{"formula": "Ag7Pb3", "sg": "C2/m", "case": "at 10 GPa", "xc": "r²SCAN+SOC", "mean density of states in a window of roughly ±0.2 eV centred on EF [states/eV per atom]": 0.279}
{"formula": "BaLaFeTaO6", "sg": "Cm", "xc": "BLYP", "mean density of states in a window of roughly ±0.2 eV centred on EF [states/eV per atom]": 0.438, "spin polarization around the Fermi energy [%]": -100, "largest on-site spin moment [μ_B]": 3.392}
{"formula": "NbPtS3Se", "sg": "P3m1", "xc": "optB86b-vdW", "mean density of states in a window of roughly ±0.2 eV centred on EF [states/eV per atom]": 0.399}
{"formula": "AlNi2Sc3", "sg": "P4/mmm", "xc": "LAK", "mean density of states in a window of roughly ±0.2 eV centred on EF [states/eV per atom]": 0.604}
{"formula": "C15 NbCo2", "sg": "Fd-3m", "case": "+3% uniaxial strain along [001]", "xc": "TM", "mean density of states in a window of roughly ±0.2 eV centred on EF [states/eV per atom]": 1.575, "E(ε) − E(0) [meV atom⁻¹]": 9.373, "uniaxial stress (tension positive) [GPa]": 8.091}
{"formula": "copper monoxide (CuO)", "sg": "P4_2/mmc", "case": "under biaxial strain of +2.25% in the (110) plane", "xc": "PBEsol", "mean density of states in a window of roughly ±0.2 eV centred on EF [states/eV per atom]": 0.563, "mean magnitude of the group velocity on the Fermi surface [10⁵ m/s]": 2.971, "E(ε) − E(0) [meV atom⁻¹]": 4.409, "average in-plane stress (σxx + σyy)/2 (tensile > 0) [GPa]": 2.967}
{"formula": "Ca3YPt4", "sg": "I4/mmm", "case": "+1.5% uniaxial strain along [001]", "xc": "r²SCAN", "mean density of states in a window of roughly ±0.2 eV centred on EF [states/eV per atom]": 0.302, "E(ε) − E(0) [meV atom⁻¹]": 1.478, "uniaxial stress (tension positive) [GPa]": 1.433}
{"formula": "AlNiZn2", "sg": "P6_3/mmc", "xc": "r²SCAN", "mean density of states in a window of roughly ±0.2 eV centred on EF [states/eV per atom]": 0.240}
{"formula": "La4PtSe3", "sg": "Cmmm", "case": "uniaxial strain ∥ [010]: +1%", "xc": "SCAN", "mean density of states in a window of roughly ±0.2 eV centred on EF [states/eV per atom]": 0.662}
{"formula": "As3Ba2Pd4Sb", "sg": "P-4m2", "xc": "HSE12s", "mean density of states in a window of roughly ±0.2 eV centred on EF [states/eV per atom]": 0.468}
{"formula": "manganese diselenide (MnSe2)", "sg": "Cmmm", "xc": "r²SCAN", "mean density of states in a window of roughly ±0.2 eV centred on EF [states/eV per atom]": 0.581, "largest on-site spin moment [μ_B]": 2.963, "experiment": "MnSe2 (cubic, Pa-3): ordered moment 5 μB (for Mn, 4.2 K)"}
{"formula": "W2Ta3Ni", "sg": "P4/mmm", "xc": "optB88-vdW", "mean density of states in a window of roughly ±0.2 eV centred on EF [states/eV per atom]": 0.954}
{"formula": "BaCuZn2", "sg": "Cmcm", "case": "uniaxial strain ∥ [100]: +1.5%", "xc": "r²SCAN", "mean density of states in a window of roughly ±0.2 eV centred on EF [states/eV per atom]": 0.483, "E(ε) − E(0) [meV atom⁻¹]": 1.224, "uniaxial stress (tension positive) [GPa]": 0.855}
{"formula": "C4Si3Ta", "sg": "Amm2", "xc": "PBEsol", "mean density of states in a window of roughly ±0.2 eV centred on EF [states/eV per atom]": 0.266}
{"formula": "B19 IrW", "xc": "BEEF-vdW", "mean density of states in a window of roughly ±0.2 eV centred on EF [states/eV per atom]": 0.654, "mean magnitude of the group velocity on the Fermi surface [10⁵ m/s]": 5.256}
{"formula": "NbCr3Al2C2", "sg": "P3m1", "case": "-2% biaxial strain in the (0001) plane", "xc": "r²SCAN", "remark": "doubtful: the average over energy may be far from the value at the Fermi level itself, and can even change the other way", "mean density of states in a window of roughly ±0.2 eV centred on EF [states/eV per atom]": 0.630}